Relaxed structures from a DFT study of Pd at the Σ9 (221)[1-10] symmetric tilt grain boundary in bcc Mo

They can include metastable forms and reference structures, such as a clean host or a free molecule. Learned potentials proposed many of the starting structures, and made any amorphous part.

A periodic cell (Mo143Pd), relaxed in r2SCAN with the first 21 atoms held:
144
Lattice="6.6838 6.6838 0 -6.6838 6.6838 0 0 0 25.7116" pbc="T T T"
Mo -2.228 5.874 0.525
Mo 2.228 5.874 0.525
Mo 0 12.558 0.525
Mo 0 4.36 0.55
Mo -2.228 11.044 0.55
Mo 2.228 11.044 0.55
Mo -2.228 2.847 0.97
Mo 2.228 2.847 0.97
Mo 0 9.531 0.97
Mo 0 1.44 1.784
Mo -2.228 8.124 1.784
Mo 2.228 8.124 1.784
Mo -2.228 5.255 23.908
Mo 2.228 5.255 23.908
Mo 0 11.939 23.908
Mo -4.456 6.87 24.622
Mo 0 6.87 24.622
Mo 4.456 6.87 24.622
Mo 0 1.664 24.924
Mo -2.228 8.348 24.924
Mo 2.228 8.348 24.924
Mo -4.456 6.614 2.279
Mo 0 6.614 2.278
Mo 4.456 6.614 2.277
Mo -2.228 5.049 2.838
Mo 2.228 5.05 2.839
Mo -0.001 11.734 2.838
Mo 0.001 3.602 3.25
Mo -2.228 10.285 3.249
Mo 2.228 10.286 3.25
Mo -4.456 8.805 3.806
Mo -0.001 8.806 3.806
Mo 4.456 8.806 3.805
Mo 0 0.652 4.367
Mo -2.229 7.336 4.367
Mo 2.227 7.337 4.366
Mo -4.456 5.834 4.875
Mo 0 5.834 4.876
Mo 4.455 5.835 4.877
Mo -2.228 4.344 5.391
Mo 2.227 4.344 5.391
Mo -0.001 11.028 5.391
Mo 0 2.86 5.92
Mo -2.229 9.544 5.92
Mo 2.228 9.544 5.918
Mo -4.457 8.062 6.441
Mo -0.002 8.061 6.44
Mo 4.456 8.062 6.439
Mo -2.229 6.571 6.974
Mo 2.228 6.571 6.975
Mo 0 13.255 6.974
Mo -4.455 5.089 7.503
Mo 0.003 5.087 7.5
Mo 4.454 5.088 7.5
Mo -2.226 3.598 8.013
Mo 2.227 3.596 8.018
Mo -0.002 10.281 8.012
Mo 0.002 2.12 8.537
Mo -2.232 8.805 8.537
Mo 2.228 8.806 8.527
Mo -4.456 7.309 9.074
Mo -0.004 7.308 9.074
Mo 4.46 7.308 9.075
Mo -2.224 5.828 9.593
Mo 2.228 5.831 9.592
Mo -0.004 12.512 9.593
Mo 2.228 11.031 10.148
Mo 0.002 4.356 10.158
Mo -2.23 11.041 10.158
Mo -2.221 2.864 10.634
Mo 2.227 2.875 10.649
Mo -0.009 9.548 10.633
Mo 2.228 8.118 11.041
Mo 0.002 1.445 11.067
Mo -2.228 8.129 11.066
Mo -4.456 6.533 11.706
Mo 0.002 6.519 11.741
Mo 4.455 6.518 11.744
Mo -2.238 5.016 12.064
Mo 2.228 5.06 12.079
Mo 0.01 11.7 12.063
Mo 0.019 0.752 13.386
Mo -2.186 2.275 13.392
Mo 2.228 2.304 13.409
Mo -2.247 7.432 13.385
Mo 2.228 7.554 13.385
Mo -0.044 8.959 13.391
Pd 2.227 10.731 13.54
Mo 0.006 3.822 13.847
Mo -2.235 10.506 13.847
Mo 2.228 5.245 14.635
Mo -2.195 5.212 14.688
Mo -0.033 11.897 14.686
Mo -4.456 6.708 15.126
Mo 0.008 6.764 15.136
Mo 4.447 6.765 15.136
Mo 0.014 1.618 15.691
Mo -2.244 8.302 15.69
Mo 2.227 8.326 15.712
Mo -2.22 3.065 16.122
Mo 2.228 3.065 16.114
Mo -0.008 9.75 16.121
Mo -4.456 4.547 16.652
Mo 0.013 4.551 16.661
Mo 4.443 4.551 16.66
Mo -2.223 6.022 17.229
Mo 2.227 6.028 17.213
Mo -0.008 12.706 17.228
Mo -4.457 7.519 17.729
Mo -0.006 7.523 17.733
Mo 4.46 7.523 17.733
Mo 0.001 2.333 18.25
Mo -2.231 9.017 18.249
Mo 2.227 9.015 18.258
Mo -2.224 3.816 18.777
Mo 2.228 3.811 18.78
Mo -0.005 10.499 18.777
Mo -4.457 5.299 19.297
Mo 0.006 5.301 19.299
Mo 4.447 5.3 19.299
Mo -0.001 0.107 19.834
Mo -2.228 6.791 19.834
Mo 2.227 6.794 19.833
Mo -4.456 8.275 20.357
Mo -0.001 8.277 20.359
Mo 4.457 8.277 20.359
Mo -0.002 3.086 20.872
Mo -2.227 9.77 20.872
Mo 2.227 9.773 20.87
Mo -2.229 4.565 21.389
Mo 2.227 4.561 21.391
Mo 0 11.249 21.388
Mo -4.456 6.064 21.94
Mo 0 6.063 21.937
Mo 4.455 6.063 21.937
Mo -0.001 0.858 22.448
Mo -2.229 7.541 22.447
Mo 2.228 7.542 22.446
Mo -2.23 2.339 23.012
Mo 2.228 2.34 23.011
Mo 0.001 9.023 23.013
Mo -0.002 3.825 23.495
Mo -2.229 10.509 23.495
Mo 2.227 10.509 23.493

A slab (Mo143Pd), relaxed in r2SCAN with the first 21 atoms held:
144
Lattice="6.6838 6.6838 0 -6.6838 6.6838 0 0 0 37.46" pbc="T T F"
Mo -2.228 5.254 17.166
Mo 2.228 5.254 17.166
Mo 0 11.938 17.166
Mo -4.456 6.879 17.912
Mo 0 6.879 17.912
Mo 4.456 6.879 17.912
Mo 0 1.674 18.195
Mo -2.228 8.359 18.195
Mo 2.228 8.358 18.195
Mo 0 4.345 19.529
Mo -2.228 5.859 19.489
Mo 2.228 5.86 19.489
Mo -2.228 11.029 19.529
Mo 2.228 11.029 19.529
Mo 0 12.543 19.489
Mo -2.228 2.831 19.951
Mo 2.228 2.831 19.951
Mo 0 9.515 19.951
Mo 0 1.417 20.765
Mo -2.228 8.102 20.765
Mo 2.228 8.101 20.765
Pd 2.228 7.725 6.361
Mo 0.002 0.925 6.507
Mo -2.23 7.609 6.507
Mo -2.118 2.373 6.948
Mo -0.11 9.057 6.948
Mo 2.228 2.338 6.962
Mo -0.004 3.873 7.42
Mo 2.228 10.513 7.442
Mo -2.224 10.557 7.42
Mo -2.236 5.322 7.868
Mo 2.228 5.296 7.864
Mo 0.008 12.006 7.868
Mo -4.456 6.774 8.317
Mo 0.038 6.802 8.3
Mo 4.418 6.802 8.3
Mo 0.008 1.58 8.884
Mo -2.236 8.264 8.884
Mo 2.228 8.276 8.896
Mo -2.213 3.059 9.4
Mo 2.228 3.069 9.41
Mo -0.014 9.743 9.4
Mo -4.456 4.551 9.906
Mo -0.007 4.558 9.916
Mo 4.463 4.558 9.916
Mo -2.219 6.045 10.448
Mo 2.228 6.048 10.438
Mo -0.009 12.729 10.448
Mo -4.456 7.526 10.983
Mo 0.001 7.534 10.973
Mo 4.455 7.534 10.973
Mo 0.003 2.344 11.541
Mo -2.231 9.028 11.541
Mo 2.228 9.028 11.529
Mo 2.228 3.834 12.045
Mo -2.228 3.83 12.052
Mo 0 10.514 12.052
Mo -4.456 5.319 12.557
Mo 0.001 5.326 12.564
Mo 4.455 5.326 12.564
Mo -0.002 0.123 13.099
Mo -2.226 6.807 13.099
Mo 2.228 6.803 13.094
Mo -4.456 8.282 13.631
Mo 0.003 8.286 13.623
Mo 4.453 8.286 13.623
Mo 0.001 3.093 14.129
Mo -2.229 9.777 14.129
Mo 2.228 9.777 14.136
Mo -2.228 4.568 14.645
Mo 2.228 4.568 14.647
Mo 0 11.252 14.645
Mo -4.456 6.061 15.193
Mo 0.002 6.059 15.197
Mo 4.454 6.059 15.197
Mo -0.002 0.856 15.711
Mo -2.226 7.54 15.711
Mo 2.228 7.543 15.711
Mo -2.226 2.337 16.268
Mo 2.228 2.338 16.268
Mo -0.001 9.021 16.268
Mo 0 3.827 16.748
Mo -2.228 10.511 16.748
Mo 2.228 10.512 16.745
Mo -4.456 6.59 21.269
Mo 0 6.591 21.269
Mo 4.456 6.59 21.269
Mo -2.228 5.026 21.813
Mo 2.228 5.025 21.812
Mo 0 11.709 21.813
Mo 0 3.574 22.231
Mo -2.228 10.258 22.231
Mo 2.228 10.258 22.23
Mo -4.456 8.778 22.796
Mo 0 8.778 22.796
Mo 4.456 8.778 22.796
Mo 0 0.629 23.349
Mo -2.228 7.313 23.349
Mo 2.228 7.313 23.349
Mo -4.456 5.81 23.847
Mo 0 5.81 23.847
Mo 4.456 5.81 23.847
Mo -2.228 4.325 24.363
Mo 2.228 4.325 24.363
Mo 0 11.009 24.363
Mo 0 2.848 24.899
Mo -2.228 9.532 24.899
Mo 2.228 9.532 24.899
Mo -4.456 8.042 25.413
Mo 0 8.042 25.413
Mo 4.456 8.042 25.413
Mo -2.228 6.549 25.931
Mo 2.228 6.549 25.931
Mo 0 13.233 25.931
Mo -4.456 5.06 26.486
Mo 0 5.06 26.486
Mo 4.456 5.06 26.486
Mo -2.228 3.57 27.018
Mo 2.228 3.57 27.018
Mo 0 10.254 27.018
Mo 0 2.081 27.55
Mo -2.228 8.765 27.55
Mo 2.228 8.765 27.55
Mo -4.456 7.27 28.061
Mo 0 7.27 28.061
Mo 4.456 7.27 28.061
Mo -2.228 5.794 28.596
Mo 2.228 5.794 28.596
Mo 0 12.478 28.596
Mo 0 4.313 29.167
Mo -2.228 10.997 29.167
Mo 2.228 10.997 29.167
Mo -2.228 2.855 29.606
Mo 2.228 2.855 29.606
Mo 0 9.539 29.606
Mo 0 1.388 30.042
Mo -2.228 8.072 30.042
Mo 2.228 8.072 30.042
Mo -4.456 6.561 30.512
Mo 0 6.561 30.512
Mo 4.456 6.561 30.512
Mo -2.228 5.134 30.969
Mo 2.228 5.133 30.969
Mo 0 11.817 30.969

A slab (Mo143Pd), relaxed in r2SCAN with the first 21 atoms held:
144
Lattice="6.6838 6.6838 0 -6.6838 6.6838 0 0 0 37.46" pbc="T T F"
Mo -2.228 5.254 17.166
Mo 2.228 5.254 17.166
Mo 0 11.938 17.166
Mo -4.456 6.879 17.912
Mo 0 6.879 17.912
Mo 4.456 6.879 17.912
Mo 0 1.674 18.195
Mo -2.228 8.359 18.195
Mo 2.228 8.358 18.195
Mo 0 4.345 19.529
Mo -2.228 5.859 19.489
Mo 2.228 5.86 19.489
Mo -2.228 11.029 19.529
Mo 2.228 11.029 19.529
Mo 0 12.543 19.489
Mo -2.228 2.831 19.951
Mo 2.228 2.831 19.951
Mo 0 9.515 19.951
Mo 0 1.417 20.765
Mo -2.228 8.102 20.765
Mo 2.228 8.101 20.765
Mo 0 0.929 6.495
Mo -2.228 7.613 6.495
Mo 2.228 7.613 6.494
Mo -2.228 2.35 6.952
Mo 2.228 2.35 6.952
Mo 0 9.034 6.952
Mo 0 3.865 7.424
Mo -2.228 10.549 7.424
Mo 2.228 10.549 7.424
Mo -2.228 5.331 7.859
Mo 2.228 5.331 7.859
Mo 0 12.015 7.859
Mo -4.456 6.792 8.299
Mo 0 6.792 8.3
Mo 4.456 6.792 8.3
Mo 0 1.589 8.869
Mo -2.228 8.273 8.869
Mo 2.228 8.272 8.869
Mo -2.228 3.066 9.407
Mo 2.228 3.066 9.407
Mo 0 9.75 9.407
Mo -4.456 4.557 9.911
Mo 0 4.557 9.911
Mo 4.456 4.557 9.911
Mo -2.228 6.05 10.451
Mo 2.228 6.05 10.451
Mo 0 12.734 10.451
Mo -4.456 7.539 10.978
Mo 0 7.539 10.978
Mo 4.456 7.539 10.978
Mo 0 2.345 11.539
Mo -2.228 9.029 11.539
Mo 2.228 9.029 11.539
Mo -2.228 3.833 12.051
Mo 2.228 3.833 12.051
Mo 0 10.517 12.051
Mo -4.456 5.326 12.56
Mo 0 5.326 12.56
Mo 4.456 5.326 12.56
Mo 0 0.123 13.099
Mo -2.228 6.807 13.099
Mo 2.228 6.807 13.099
Mo -4.456 8.284 13.627
Mo 0 8.284 13.627
Mo 4.456 8.284 13.627
Mo 0 3.094 14.13
Mo -2.228 9.778 14.13
Mo 2.228 9.778 14.13
Mo -2.228 4.568 14.646
Mo 2.228 4.568 14.645
Mo 0 11.252 14.646
Mo -4.456 6.06 15.197
Mo 0 6.059 15.197
Mo 4.456 6.059 15.197
Mo 0 0.858 15.712
Mo -2.228 7.542 15.712
Mo 2.228 7.542 15.712
Mo -2.228 2.338 16.265
Mo 2.228 2.339 16.266
Mo 0 9.022 16.265
Mo 0 3.828 16.75
Mo -2.228 10.512 16.75
Mo 2.228 10.511 16.75
Mo -4.456 6.591 21.267
Mo 0 6.591 21.27
Mo 4.456 6.591 21.27
Mo -2.231 5.027 21.813
Mo 2.228 5.027 21.81
Mo 0.003 11.71 21.813
Mo -0.002 3.575 22.231
Mo -2.226 10.259 22.231
Mo 2.228 10.259 22.232
Mo -4.456 8.781 22.787
Mo 0.001 8.779 22.795
Mo 4.455 8.779 22.795
Mo 2.228 7.315 23.349
Mo 0.002 0.63 23.352
Mo -2.23 7.314 23.352
Mo 0 5.809 23.844
Mo 4.455 5.809 23.844
Mo -4.456 5.812 23.854
Mo -2.232 4.325 24.362
Mo 2.228 4.323 24.363
Mo 0.004 11.009 24.362
Mo -0.002 2.846 24.898
Mo -2.226 9.53 24.898
Mo 2.228 9.536 24.907
Mo -4.456 8.041 25.412
Mo 0.003 8.04 25.413
Mo 4.453 8.04 25.413
Mo -2.217 6.544 25.925
Mo 2.228 6.542 25.926
Mo -0.011 13.228 25.925
Mo -4.456 5.071 26.503
Mo -0.011 5.056 26.489
Mo 4.467 5.056 26.489
Mo -2.238 3.568 27.026
Mo 2.228 3.57 27.017
Mo 0.01 10.252 27.026
Mo 2.228 8.753 27.543
Mo -0.01 2.07 27.554
Mo -2.218 8.754 27.554
Mo -4.456 7.305 27.985
Mo 0.012 7.257 28.056
Mo 4.444 7.257 28.056
Mo -2.261 5.812 28.612
Mo 2.228 5.767 28.584
Mo 0.032 12.496 28.612
Mo -0.01 4.296 29.158
Mo 2.228 10.949 29.23
Mo -2.218 10.98 29.158
Mo 2.228 2.801 29.583
Mo -2.229 2.859 29.623
Mo 0.001 9.543 29.623
Mo -0.074 1.393 30.032
Mo -2.153 8.077 30.032
Mo 2.228 8.068 30.039
Mo 0.011 6.524 30.516
Mo 4.445 6.524 30.516
Pd -4.455 6.651 30.548
Mo 2.228 5.084 30.942
Mo -2.153 5.107 30.956
Mo -0.074 11.791 30.955

A slab (Mo143Pd), relaxed in r2SCAN with the first 21 atoms held:
144
Lattice="6.6838 6.6838 0 -6.6838 6.6838 0 0 0 37.46" pbc="T T F"
Mo -2.228 5.254 17.166
Mo 2.228 5.254 17.166
Mo 0 11.938 17.166
Mo -4.456 6.879 17.912
Mo 0 6.879 17.912
Mo 4.456 6.879 17.912
Mo 0 1.674 18.195
Mo -2.228 8.359 18.195
Mo 2.228 8.358 18.195
Mo 0 4.345 19.529
Mo -2.228 5.859 19.489
Mo 2.228 5.86 19.489
Mo -2.228 11.029 19.529
Mo 2.228 11.029 19.529
Mo 0 12.543 19.489
Mo -2.228 2.831 19.951
Mo 2.228 2.831 19.951
Mo 0 9.515 19.951
Mo 0 1.417 20.765
Mo -2.228 8.102 20.765
Mo 2.228 8.101 20.765
Mo -0.001 0.927 6.493
Mo -2.228 7.611 6.493
Mo 2.228 7.611 6.493
Mo -2.228 2.348 6.951
Mo 2.228 2.348 6.951
Mo 0 9.032 6.951
Mo 0 3.863 7.423
Mo -2.228 10.547 7.423
Mo 2.228 10.547 7.423
Mo -2.228 5.329 7.858
Mo 2.228 5.329 7.858
Mo 0 12.013 7.858
Mo -4.456 6.79 8.298
Mo 0 6.79 8.298
Mo 4.455 6.79 8.298
Mo 0 1.587 8.868
Mo -2.228 8.271 8.867
Mo 2.228 8.271 8.867
Mo -2.228 3.064 9.405
Mo 2.228 3.064 9.405
Mo 0 9.748 9.405
Mo -4.456 4.555 9.91
Mo 0 4.555 9.91
Mo 4.455 4.555 9.91
Mo -2.228 6.048 10.449
Mo 2.228 6.048 10.449
Mo 0 12.732 10.449
Mo -4.456 7.538 10.977
Mo 0 7.538 10.977
Mo 4.456 7.538 10.977
Mo 0 2.343 11.537
Mo -2.228 9.027 11.537
Mo 2.228 9.027 11.537
Mo -2.228 3.832 12.05
Mo 2.228 3.832 12.05
Mo 0 10.516 12.05
Mo -4.456 5.325 12.559
Mo 0 5.325 12.559
Mo 4.456 5.325 12.559
Mo 0 0.122 13.098
Mo -2.228 6.806 13.098
Mo 2.228 6.806 13.098
Mo -4.456 8.283 13.626
Mo 0 8.283 13.626
Mo 4.456 8.283 13.627
Mo 0 3.093 14.129
Mo -2.228 9.777 14.128
Mo 2.228 9.777 14.128
Mo -2.228 4.567 14.644
Mo 2.228 4.568 14.645
Mo 0 11.251 14.644
Mo -4.456 6.058 15.196
Mo 0 6.059 15.197
Mo 4.456 6.059 15.197
Mo 0 0.858 15.712
Mo -2.228 7.542 15.712
Mo 2.228 7.542 15.712
Mo -2.228 2.338 16.264
Mo 2.228 2.338 16.264
Mo 0 9.022 16.264
Mo 0 3.827 16.748
Mo -2.228 10.511 16.748
Mo 2.228 10.511 16.748
Mo -4.456 6.594 21.268
Mo -0.001 6.593 21.267
Mo 4.455 6.593 21.267
Mo -2.23 5.028 21.814
Mo 2.227 5.027 21.813
Mo -0.001 11.711 21.814
Mo 0.001 3.576 22.231
Mo -2.231 10.26 22.231
Mo 2.227 10.262 22.226
Mo -4.457 8.779 22.794
Mo 0 8.782 22.794
Mo 4.454 8.782 22.794
Mo -0.002 0.629 23.346
Mo -2.229 7.313 23.346
Mo 2.226 7.315 23.351
Mo -0.001 5.812 23.845
Mo 4.453 5.812 23.845
Mo -4.458 5.812 23.852
Mo -2.23 4.325 24.364
Mo 2.226 4.332 24.37
Mo -0.003 11.009 24.364
Mo 0.002 2.845 24.896
Mo -2.235 9.529 24.896
Mo 2.226 9.533 24.895
Mo -4.458 8.036 25.408
Mo -0.01 8.04 25.412
Mo 4.46 8.04 25.412
Mo -2.221 6.551 25.94
Mo 2.225 6.56 25.936
Mo -0.013 13.235 25.94
Mo -4.459 5.062 26.486
Mo -0.003 5.063 26.489
Mo 4.452 5.063 26.489
Mo -2.229 3.563 27.029
Mo 2.225 3.566 27.012
Mo -0.005 10.246 27.029
Mo 0.009 2.077 27.547
Mo -2.243 8.761 27.547
Mo 2.225 8.777 27.478
Mo -4.46 7.258 28.046
Mo 0.01 7.28 28.082
Mo 4.439 7.28 28.082
Mo -2.241 5.79 28.593
Mo 2.224 5.79 28.596
Mo 0.006 12.473 28.593
Mo 2.224 10.937 29.142
Mo -0.009 4.324 29.16
Mo -2.227 11.007 29.16
Mo -2.154 2.886 29.62
Mo 2.224 2.881 29.618
Mo -0.082 9.57 29.62
Mo 0.009 1.392 30.048
Mo -2.246 8.076 30.048
Pd 2.224 8.141 30.078
Mo -0.075 6.521 30.506
Mo 4.523 6.521 30.506
Mo -4.46 6.555 30.489
Mo 2.223 5.146 30.941
Mo -2.24 5.123 30.979
Mo 0.003 11.806 30.979
